Within r²SCAN+rVV10, the reaction Si-N + H2O → Si-OH + H-N of one molecule with one Si-N bond in glassy Si2N2O (before the molecule arrives at one representative 1.75 Å Si–N bond, attacked Si coordinated by 4 N, leaving N by 3 Si at 109° and 121° to that bond) (remark: a learned potential made the glass) is found to have an atoms-in-molecules (AIM) charge on the Si undergoing attack of 3.07 e and a partial charge (Bader) on the leaving N of -2.27 e. Within r²SCAN+rVV10, the reaction Si-O + H2O → Si-OH + H-O of one molecule with one Si-O bond in amorphous La2Si2O7 (at one 1.6 Å bond picked as typical, with the attacked Si bonded to 4 O, and the leaving O to 1 Si and 2 La at angles of 124° and 134° to the bond, at the transition state) (remark: a learned potential made the glass; other bonds change too; the highest of 3 saddles; a higher saddle may lie on the way) is found to have an atoms-in-molecules (AIM) charge on the Si undergoing attack of 3.21 e, a partial charge (Bader) on the leaving O of -1.34 e, a Bader effective charge of the O atom originating from the molecule of -1.49 e and an AIM charge on the hydrogen atom being transferred of 0.60 e. Within r²SCAN+rVV10, the reaction Si-CH3 + H2O → Si-OH + CH4 of one molecule with one Si-CH3 bond in methyl-terminated OSG (SiCOH) with Me/Si ≈ 0.67 (Si27C18O45H54 cell) (pre-reaction complex at one representative 1.83 Å Si–C bond, attacked Si coordinated by 3 O and 1 C, leaving C by 3 H and 1 Si at 108°, 111° and 113° to that bond) (remark: the glass is a bond-switching model) is found to have an atoms-in-molecules (AIM) charge on the Si undergoing attack of 3.15 e, a partial charge (Bader) on the leaving C of -0.79 e, a Bader effective charge of the O atom originating from the molecule of -1.27 e and an AIM charge on the hydrogen atom being transferred of 0.63 e. The reaction Si-OH + HCl → Si-Cl + H2O of one molecule with one Si-OH bond in SiO2 glass with six Si atoms per OH group (represented by Si36O75H6) (at one 1.62 Å bond picked as typical, with the attacked Si bonded to 4 O, and the leaving O to 1 H and 1 Si at an angle of 114° to the bond, before the molecule comes) was studied in r²SCAN+rVV10 (remark: the glass is a bond-switching model), where its atoms-in-molecules (AIM) charge on the Si undergoing attack equals 3.25 e and its partial charge (Bader) on the leaving O equals -1.46 e.